{"compound": "SiO2/Si(001) stack", "system": "Si atom (bonded to 3 O at 1.62 to 1.63 Å and 1 Si at 2.40 Å; 1.3 Å from the defect's centre; 2.4 Å into the amorphous SiO2 from the interface) at an O vacancy (charge 0; 1.4 Å into the amorphous SiO2 from the interface) in a stack", "method": "PBEsol ΔSCF on HSE06 geometries", "remark": "atoms' shifts narrowly missed their lab check; one small model of the interface; the frozen core made Si's shifts 12% too large in test molecules; includes this model's interface dipole", "Si 2p binding energy shift with respect to the average in the interior of defect-free silicon [eV]": 2.69, "silicon 2p chemical shift excluding final-state screening, referred to the average photoemission line inside the Si without the defect [eV]": 1.28, "total minus initial-state Si 2p binding energy shift, both relative to the interior average of the defect-free Si [eV]": 1.41}